| Formula | Symmetry | System | Functional | Remark | Formation energy [eV per atom] | measured |
|---|---|---|---|---|---|---|
| Ni₄Nb₅P₄ | I4/m, No. 87 | - | DFT-PBE | - | -0.86 | - |
| rock-salt iron(II) oxide | - | initial structure: rock salt | DFT-PBEsol | doubtful: it includes the strain energy of another functional's geometry | -0.84 | formation enthalpy = -272 kJ/mol |
| indium tantalate | P4̄m2, No. 115 | - | DFT-PBE | - | -2.22 | - |
| AlGaAg | R3̄m, No. 166 | - | DFT-PBEsol | - | -0.02 | - |
| Mo₄Se₇Te | Pm, No. 6 | - | PBE+SOC | doubtful: it includes the strain energy of another functional's geometry | -0.56 | - |
| CrTa₇N₈ | P3̄m1, No. 164 | - | DFT-PBE | doubtful: it includes the strain energy of another functional's geometry | -0.83 | - |
| Re₂S₃Te | P3m1, No. 156 | - | PBE+D3(BJ) | - | -0.23 | - |
| Hf5C2N3 | I4/mmm | - | MACE-MPA-0 (machine-learned potential) | - | -1.53 | - |
| SnHfBa₂Se₆ | P3̄m1, No. 164 | - | DFT-PBEsol | - | -1.28 | - |
| Ru₄SiGe | P6̄m2, No. 187 | - | DFT-r2SCAN | doubtful: it includes the strain energy of another functional's geometry | -0.02 | - |
| Al₅InP₂As₄ | Pmm2, No. 25 | - | PET-OMat-S (machine-learned potential) | - | -0.46 | - |
| In₆Pd₃Cu₂Co | P2/m, No. 10 | - | DFT-PBE | - | -0.24 | - |